Computed values

gaseous SiMe2(NEt2)⁺, singlet, cation of: (diethylamido)dimethylsilicon
functional: ωB97X-D3(BJ)
Hirshfeld charge of the silicon atom: 0.63 e
stockholder (Hirshfeld) charge on each methyl ligand: 0.07 e
stockholder (Hirshfeld) charge of the diethylamido ligand: 0.22 e